[r2SCAN meta-GGA] beta-Ti3Au (Pm-3n), Ta substituting for Au, 1 in 8: substitution energy = 2.26 eV
[MS-PBEl] Bi1 Sc5 Si2 (No. 69), neutral missing bismuth atom (VBi), 32-atom host supercell, chemical potentials taken from the elemental phases (remark: doubtful: it includes the strain energy of another functional's geometry): defect formation energy = 3.61 eV
[GGA-PBEsol] Au1 Ni1 Te4 (No. 10), aluminum-for-gold substitution (AlAu), 1/4 substitution: substitution energy = -0.59 eV
[r2SCAN meta-GGA] orthorhombic AgCNS, zinc-for-silver substitution (ZnAg), 1/8 substitution: a-axis length = 6.988 angstrom, lattice parameter b = 11.22 angstrom, lattice parameter c = 4.092 angstrom, avg. dopant–NN distance = 2.016 angstrom, atomic volume change ΔΩ/Ω0 = -1.111 %
[HSE06 hybrid DFT] Al3 Ni2 Ru2 Ti1 (No. 8), molybdenum-for-titanium substitution (MoTi), 1/4 substitution: substitution energy = 2.62 eV
[DFT-LDA] ScAuSi (P-6m2), (11-20) surface, 6.3 Å film: workfunction = 4.56 eV
[GGA-PBEsol] Ba1 Nb1 O8 P2 (No. 12), neutral missing oxygen atom (VO) (site 1 of 3), 36-atom host supercell, chemical potentials taken from the elemental phases: defect formation energy = 4.16 eV
[GGA-PBEsol] Pt5 Sn1 (No. 65): frequency of the lowest Γ-point optical mode (negative values denote imaginary frequencies) = 81.11 1/cm
[GGA-PBEsol] Cl2 Co3 O10 Se4 (No. 12), neutral missing oxygen atom (VO) (site 2 of 3), 38 atoms/cell: M_tot per cell = 18 μ_B, max. atomic spin moment ms = 2.487 μ_B
[vdW-DF2] Au1 Mn1 Zn2 (No. 119), (100) face, t_film = 6.0 Å: density of electronic states g(E) within roughly 0.2 eV on either side of the Fermi level = 0.612 states/eV per atom, max. atomic spin moment ms = 4.056 μ_B
[GGA-PBEsol] K5H4F (Immm), (100) surface, 3.9 Å film: surface energy σ = 0.30 J/m2
[MS-B86bl] Ba1 Rh2 Zn1 (No. 160), (11-20) face, t_film = 10.9 Å (remark: doubtful: it includes the strain energy of another functional's geometry): surface energy σ = 1.11 J/m2
[GGA-PBEsol] LaPtAuAl2 (P4/nmm) (remark: without LO-TO splitting): maximum zone-center phonon frequency (no LO-TO splitting) = 326 1/cm
[optPBE-vdW] elemental silicon (No. 11), neutral monovacancy (VSi) (site 3 of 9), 36 atoms/cell (remark: doubtful: the cell, or its vacuum, may be too small for this result): calculated largest gap near EF = 0.714 eV, calculated ε(lowest unoccupied) − ε(highest occupied) = 0.714 eV; vs experiment: undoped Si (phase not stated): band gap = 1.17 eV (near 0 K)
[WC] As2 Si1 Sr1, (110) slab, ca. 10 Å thick, in the ordered crystal's own setting, outermost As sites occupied by Bi: electron affinity (EA) = 3.25 eV
[GGA-PBEsol] Co3 Cu1 O1 (No. 221): mean atomic volume = 10.2 Å³ per atom
[r2SCAN meta-GGA] Sc1 Y1 Zn6 (No. 123), neutral yttrium-on-scandium antisite (YSc), 32 atoms/cell: density of electronic states g(E) within roughly 0.4 eV on either side of the Fermi level = 0.275 states/eV per atom
[rev-vdW-DF2] NaSr2InBr6 (R3), neutral Br vacancy (site 2 of 2), 30-atom cell: M_tot per cell = 1 μ_B, max. atomic spin moment ms = 0.163 μ_B
[HISS] Y5Bi4Se (I4/m), (100) surface, 14.5 Å film: workfunction = 3.49 eV
[HSE06+D3] Bi2 I2 S1 Se1 (No. 6), 2D form, N = 3 layers: effective mass of electrons = 0.25 mₑ
[DFT-LDA] CoPtSe4, Ga substituting for Co in a sheet, 1 in 6: workfunction = 5.71 eV
[r2SCAN meta-GGA] Au1 Br7 Cs2 (No. 139): mean atomic volume = 37.7 Å³ per atom
[r2SCAN meta-GGA] Ca1 Ir1 Mg4 (No. 51), manganese-for-iridium substitution (MnIr), 1/4 substitution: a-axis length = 8.710 angstrom, lattice parameter b = 4.261 angstrom, lattice parameter c = 7.613 angstrom, ⟨d⟩ from the doped site to its 9 NNs = 2.867 angstrom, atomic volume change ΔΩ/Ω0 = 2.088 %
[r2SCAN meta-GGA] Cu1 Mg2 Si4 Sr2 Zn3 (No. 8): calculated VBM–CBM gap = 0.00 eV
[PBEsol+D3] Sr2TeH2 (I4/mmm), (100) surface, 12.3 Å film: IP = 2.41 eV
[SOGGA] MgPtPd4 (Cmmm) (remark: doubtful: it includes the strain energy of another functional's geometry): E_form = -0.32 eV atom⁻¹
[HISS] Sn3S4Se2 (R3), sheet, 3 layers: effective mass of electrons = 0.34 mₑ
[r2SCAN+SOC] Bi1 Ca2 O6 Sn1 (No. 146), neutral hydrogen at an interstitial site (H_i), 30-atom host supercell, chemical potentials taken from the elemental phases: defect formation energy = 1.33 eV
[r2SCAN meta-GGA] Br6 In1 Sc1 Tl2 (No. 146), neutral missing thallium atom (VTl) (site 2 of 2), 30 atoms/cell: calculated largest gap near EF = 1.649 eV, calculated ε(lowest unoccupied) − ε(highest occupied) = 0.335 eV
[vdW-DF3-opt1] RuRhTe4 (P21/c) (remark: doubtful: it includes the strain energy of another functional's geometry): E_form = -0.33 eV atom⁻¹
[SCAN+rVV10] As1 Mg1 Se3 (No. 148): calculated VBM–CBM gap = 1.83 eV
[GGA-PBEsol] Al1 In2 Sb3 (No. 44), (010) face, t_film = 20.3 Å: surface energy σ = 0.45 J/m2